Calculated properties

K2CaC2O6 (space group R-3m), ε_biax = -1% in the (0001) plane by PBE -> static permittivity 7
ordered In0.4Al0.6P (space group Imm2), ε_biax = -1% in the (100) plane by PBEsol (remark: doubtful) -> static permittivity 12